DFT results

baddeleyite-type hafnium(IV) oxide, Na_Hf, total spin moment of 0 μB in the -1 charge state and 1 μB in the -2 charge state | HISS (remark: one charge is never the lowest (negative U); such values missed their lab check) | E_rel (q = -2, from the q = -1 geometry): 4.95 eV
sapphire (aluminum(III) oxide), Co_i, total spin moment of 0 μB in the +3 charge state and 1 μB in the +2 charge state, with a metastable structure in the +2 charge state | DFT-HSE06 (remark: such values missed their lab check) | E_rel (q = +3, from the q = +2 geometry): 1.50 eV | dimensionless Huang–Rhys coupling constant S for the defect relaxing in charge state +3 from its charge +2 geometry: 19 | effective phonon energy ħΩ in charge state +3, along the +3/+2 configuration coordinate: 74 meV | E_rel (q = +2, from the q = +3 geometry): 1.60 eV | dimensionless Huang–Rhys coupling constant S for the defect relaxing in charge state +2 from its charge +3 geometry: 20 | effective phonon energy ħΩ in charge state +2, along the +3/+2 configuration coordinate: 73 meV
wurtzite gallium mononitride, Ge_N, total spin moment of 2 μB in the +3 charge state and 3 μB in the +2 charge state | DFT-r2SCAN (remark: one charge is never the lowest (negative U); the same atoms are lower as another defect; the spin is unsure; a lower electronic state was found; one charge would lose its carrier to a band; from an extrapolated curve; such values missed their lab check) | E_rel (q = +3, from the q = +2 geometry): 0.55 eV
diamond cubic elemental silicon, Au_i, total spin moment of 1 μB in the 0 charge state and 0 μB in the -1 charge state, with a metastable structure in the -1 charge state | DFT-r2SCAN (remark: one charge is never the lowest (negative U); one charge would lose its carrier to a band; such values missed their lab check) | E_rel (q = 0, from the q = -1 geometry): 0.01 eV | dimensionless Huang–Rhys coupling constant S for the defect relaxing in charge state 0 from its charge -1 geometry: 0.20 | effective phonon energy ħΩ in charge state 0, along the 0/-1 configuration coordinate: 33 meV | E_rel (q = -1, from the q = 0 geometry): 0.01 eV | dimensionless Huang–Rhys coupling constant S for the defect relaxing in charge state -1 from its charge 0 geometry: 0.20 | effective phonon energy ħΩ in charge state -1, along the 0/-1 configuration coordinate: 33 meV
bixbyite diindium trioxide [Ia-3], S_O, total spin moment of 0 μB in the +2 charge state and 1 μB in the +1 charge state | DD-r²SCAN (remark: a lower electronic state was found; one charge is never the lowest (negative U); from an extrapolated curve; such values missed their lab check) | E_rel (q = +1, from the q = +2 geometry): 2.12 eV | dimensionless Huang–Rhys coupling constant S for the defect relaxing in charge state +1 from its charge +2 geometry: 80
4H-carborundum, N_C-H_i pair, C(k) site, total magnetization 1 μ_B (q = +1) and 0 μ_B (q = 0) | DFT-HSE06 (remark: one charge is never the lowest (negative U); such values missed their lab check) | E_rel (q = +1, from the q = 0 geometry): 0.67 eV | dimensionless Huang–Rhys coupling constant S for the defect relaxing in charge state +1 from its charge 0 geometry: 10 | effective phonon energy ħΩ in charge state +1, along the +1/0 configuration coordinate: 61 meV | E_rel (q = 0, from the q = +1 geometry): 0.88 eV | dimensionless Huang–Rhys coupling constant S for the defect relaxing in charge state 0 from its charge +1 geometry: 11 | effective phonon energy ħΩ in charge state 0, along the +1/0 configuration coordinate: 75 meV
zinc-blende gallium monoarsenide [F-43m], Ru_Ga, total spin moment of 1 μB in the 0 charge state and 2 μB in the -1 charge state | DFT-HSE06 (remark: the spin is unsure; such values missed their lab check) | E_rel (q = 0, from the q = -1 geometry): 0.17 eV | dimensionless Huang–Rhys coupling constant S for the defect relaxing in charge state 0 from its charge -1 geometry: 12 | effective phonon energy ħΩ in charge state 0, along the 0/-1 configuration coordinate: 13 meV | E_rel (q = -1, from the q = 0 geometry): 0.16 eV | dimensionless Huang–Rhys coupling constant S for the defect relaxing in charge state -1 from its charge 0 geometry: 12 | effective phonon energy ħΩ in charge state -1, along the 0/-1 configuration coordinate: 13 meV
α-quartz silicon(IV) oxide, Os_Si, total spin moment of 1 μB in the +1 charge state and 0 μB in the 0 charge state | DD-r²SCAN (remark: the spin is unsure; such values missed their lab check) | E_rel (q = +1, from the q = 0 geometry): 1.19 eV | dimensionless Huang–Rhys coupling constant S for the defect relaxing in charge state +1 from its charge 0 geometry: 40 | effective phonon energy ħΩ in charge state +1, along the +1/0 configuration coordinate: 23 meV | E_rel (q = 0, from the q = +1 geometry): 1.23 eV | dimensionless Huang–Rhys coupling constant S for the defect relaxing in charge state 0 from its charge +1 geometry: 34 | effective phonon energy ħΩ in charge state 0, along the +1/0 configuration coordinate: 28 meV
InGaZnO4 [P2/m, No. 10], technetium dopant on a gallium site, ordered cation arrangement, net magnetization 2 μB (q = +2), 3 μB (q = +1) | DFT-r2SCAN (remark: such values missed their lab check) | E_rel (q = +2, from the q = +1 geometry): 1.15 eV | dimensionless Huang–Rhys coupling constant S for the defect relaxing in charge state +2 from its charge +1 geometry: 33 | effective phonon energy ħΩ in charge state +2, along the +2/+1 configuration coordinate: 31 meV | effective phonon energy ħΩ in charge state +1, along the +2/+1 configuration coordinate: 30 meV
beta-trisilicon tetranitride [P63/m], Nb_Si, total spin moment of 0 μB in the +1 charge state and 1 μB in the 0 charge state | DD-r²SCAN (remark: such values missed their lab check) | E_rel (q = +1, from the q = 0 geometry): 0.75 eV | dimensionless Huang–Rhys coupling constant S for the defect relaxing in charge state +1 from its charge 0 geometry: 11 | effective phonon energy ħΩ in charge state +1, along the +1/0 configuration coordinate: 56 meV | E_rel (q = 0, from the q = +1 geometry): 0.75 eV | dimensionless Huang–Rhys coupling constant S for the defect relaxing in charge state 0 from its charge +1 geometry: 12 | effective phonon energy ħΩ in charge state 0, along the +1/0 configuration coordinate: 54 meV
alpha-germanium, Zn_i, total spin moment of 0 μB in the +2 charge state and 1 μB in the +1 charge state | DD-r²SCAN (remark: such values missed their lab check) | E_rel (q = +2, from the q = +1 geometry): 0.01 eV | dimensionless Huang–Rhys coupling constant S for the defect relaxing in charge state +2 from its charge +1 geometry: 0.69 | effective phonon energy ħΩ in charge state +2, along the +2/+1 configuration coordinate: 19 meV | E_rel (q = +1, from the q = +2 geometry): 0.01 eV | dimensionless Huang–Rhys coupling constant S for the defect relaxing in charge state +1 from its charge +2 geometry: 0.68 | effective phonon energy ħΩ in charge state +1, along the +2/+1 configuration coordinate: 19 meV
zinc-blende indium monophosphide, Ga_P, total spin moment of 3 μB in the +1 charge state and 2 μB in the 0 charge state | HISS (remark: the same atoms are lower as another defect; the spin is unsure; such values missed their lab check) | E_rel (q = +1, from the q = 0 geometry): 0.29 eV | dimensionless Huang–Rhys coupling constant S for the defect relaxing in charge state +1 from its charge 0 geometry: 20 | effective phonon energy ħΩ in charge state +1, along the +1/0 configuration coordinate: 14 meV | E_rel (q = 0, from the q = +1 geometry): 0.34 eV | dimensionless Huang–Rhys coupling constant S for the defect relaxing in charge state 0 from its charge +1 geometry: 19 | effective phonon energy ħΩ in charge state 0, along the +1/0 configuration coordinate: 17 meV
wurtzite aluminium nitride, Y_Al-V_Al pair, total spin moment of 2 μB in the +1 charge state and 3 μB in the 0 charge state, with a metastable structure in the +1 charge state | DD-r²SCAN (remark: the same atoms are lower as another defect; may be a broken-symmetry spin state; the spin is unsure; such values missed their lab check) | E_rel (q = +1, from the q = 0 geometry): 0.90 eV | dimensionless Huang–Rhys coupling constant S for the defect relaxing in charge state +1 from its charge 0 geometry: 21 | effective phonon energy ħΩ in charge state +1, along the +1/0 configuration coordinate: 37 meV | E_rel (q = 0, from the q = +1 geometry): 0.64 eV | dimensionless Huang–Rhys coupling constant S for the defect relaxing in charge state 0 from its charge +1 geometry: 14 | effective phonon energy ħΩ in charge state 0, along the +1/0 configuration coordinate: 37 meV
monoclinic zirconium(IV) oxide [P21/c], Te_O, O site, CN = 4 (Zr), d_avg = 2.21 Å, M = 1 μB (q = +3), 0 μB (q = +2), metastable at q = +2 | HISS (remark: it has rearranged away from the named sites; one charge is never the lowest (negative U); such values missed their lab check) | E_rel (q = +3, from the q = +2 geometry): 1.24 eV | dimensionless Huang–Rhys coupling constant S for the defect relaxing in charge state +3 from its charge +2 geometry: 37 | effective phonon energy ħΩ in charge state +3, along the +3/+2 configuration coordinate: 29 meV | E_rel (q = +2, from the q = +3 geometry): 1.43 eV | dimensionless Huang–Rhys coupling constant S for the defect relaxing in charge state +2 from its charge +3 geometry: 44 | effective phonon energy ħΩ in charge state +2, along the +3/+2 configuration coordinate: 29 meV
zinc-blende SiGe [F-43m], W_i, ordered alloy, total magnetic moment 1 μB for q = +1 and 0 μB for q = 0 | DFT-HSE06 (remark: such values missed their lab check) | E_rel (q = +1, from the q = 0 geometry): 0.09 eV | dimensionless Huang–Rhys coupling constant S for the defect relaxing in charge state +1 from its charge 0 geometry: 5.6 | effective phonon energy ħΩ in charge state +1, along the +1/0 configuration coordinate: 16 meV | E_rel (q = 0, from the q = +1 geometry): 0.09 eV | dimensionless Huang–Rhys coupling constant S for the defect relaxing in charge state 0 from its charge +1 geometry: 5.1 | effective phonon energy ħΩ in charge state 0, along the +1/0 configuration coordinate: 19 meV
beta-Ga2O3 [C2/m], vacancy of Ga, on the Ga site with 4 O neighbours at a mean 1.84 Å, net spin 1 μB at charge -2 and 0 μB at charge -3, in a metastable form at charge -3 | DD-r²SCAN (remark: one charge is never the lowest (negative U); an unsure charge correction; such values missed their lab check) | E_rel (q = -2, from the q = -3 geometry): 1.34 eV | dimensionless Huang–Rhys coupling constant S for the defect relaxing in charge state -2 from its charge -3 geometry: 32 | effective phonon energy ħΩ in charge state -2, along the -2/-3 configuration coordinate: 37 meV | E_rel (q = -3, from the q = -2 geometry): 1.38 eV | dimensionless Huang–Rhys coupling constant S for the defect relaxing in charge state -3 from its charge -2 geometry: 30 | effective phonon energy ħΩ in charge state -3, along the -2/-3 configuration coordinate: 41 meV